DFT results

monoclinic OP2TiZr [C2/m, No. 12]
functional: MVS
density of states within about 0.2 eV of the Fermi level: 0.160 states/eV per atom

In4GaAsSb4 [R3m], at 1.5 GPa
functional: BLYP
density of states within about 0.2 eV of the Fermi level: 0.048 states/eV per atom